At the harmonic transition-state theory on RPBE//rev-vdW-DF2 level, IrO2(ads) → IrO(ads) + O(ads) on the Ir(100) surface shows a log10 k_fwd (s⁻¹) at 200 °C of 9.8, a log10 k_fwd (s⁻¹) at 300 °C of 10.4, a log10 k_fwd (s⁻¹) at 400 °C of 10.8 and a log₁₀(k_−1/s⁻¹), reverse step, per site with θ = 1 for each reacting adsorbate, T = 300 °C of 2.3.